## the reaction Si3H8* → SiH3SiH2SiH2* + H* on Ni-terminated δ-Ni2Si(100) (axes b < a < c) precovered with 5.7 CO per nm², 1.05 nm² cell
harmonic transition-state theory on optB88-vdW//rev-vdW-DF2 results
remark: the same calculation in rev-vdW-DF2 missed its lab check on clean surfaces' barriers; the layer rearranges into a higher form than its reference, and a lower one may exist; it may split as it lands
decadic logarithm of the forward rate coefficient in s⁻¹ at 200 °C: 12.5
decadic logarithm of the forward rate coefficient in s⁻¹ at 300 °C: 12.6
decadic logarithm of the forward rate coefficient in s⁻¹ at 400 °C: 12.7

## surface step Rh(CH3C(O)CHC(CH2)O)(acac)2* → Rh(acac)2* + CH3C(O)CHC(CH2)O* on the Rh(100) surface, acac: acetylacetonate
harmonic transition-state theory on RPBE//rev-vdW-DF2 results
remark: close to its periodic image, so may depend on the cell's size; the barrier may be too low, as DFT didn't follow the whole path
decadic logarithm of the forward rate coefficient in s⁻¹ at 200 °C: 1.6
decadic logarithm of the forward rate coefficient in s⁻¹ at 300 °C: 3.6
decadic logarithm of the forward rate coefficient in s⁻¹ at 400 °C: 5.0
common logarithm of the rate constant of the back reaction in s⁻¹ per site, at 300 °C and unit coverages: 2.8